We ran PBEsol on a neutral Ag interstitial in Ag3Al4 (I4/mmm) (35-atom cell) and found that its greatest distance moved by any host atom is 1.206 Å.